We ran r²SCAN on LuBiO<sub>3</sub> [R3c, #161] and found that its formation energy from the elements is -2.53 eV per atom.
When Ag<sub>2</sub>ZrF<sub>6</sub> [P4<sub>2</sub>/mnm, #136] is calculated with r²SCAN, the formation energy from the elements is -2.74 eV per atom.
When Ba<sub>5</sub>Y<sub>2</sub>Al<sub>2</sub>ZrO<sub>13</sub> [P6<sub>3</sub>/mmc, #194] is calculated with r²SCAN, the formation energy from the elements is -3.39 eV per atom.
When GeSb<sub>4</sub>S<sub>7</sub> [P-3m1, #164] is calculated with r2SCAN+rVV10, the formation energy from the elements is -0.23 eV per atom.
We ran r²SCAN on BaSr4Au2O8 [I4/mmm] and found that its formation energy from the elements is -2.19 eV per atom.
We ran r2SCAN+U on K<sub>2</sub>NaFeO<sub>3</sub> [Cmme, #67] and found that its formation energy from the elements is -1.69 eV per atom.
We ran r2SCAN+U on perovskite scandium chromite and found that its formation energy from the elements is -3.14 eV per atom.
When β-thorium(IV) chloride is calculated with r2SCAN+rVV10, the formation energy from the elements is -2.58 eV per atom. In the lab, ThCl4 (I41/amd) shows a formation enthalpy of -1186.2 kJ/mol (298 K).
We ran r²SCAN on Sr<sub>4</sub>Bi<sub>6</sub>O<sub>19</sub> [I23, #197] and found that its formation energy from the elements is -1.58 eV per atom.
When Cu<sub>2</sub>GaSeS<sub>2</sub> [Cc, #9] is calculated with r²SCAN, the formation energy from the elements is -0.54 eV per atom.
When Bi<sub>4</sub>SiTe<sub>7</sub> [P-3m1, #164] is calculated with r2SCAN+rVV10, the formation energy from the elements is -0.17 eV per atom.
We ran r²SCAN on BaCuO<sub>2</sub>(O<sub>2</sub>) [P-1, #2] and found that its formation energy from the elements is -1.29 eV per atom.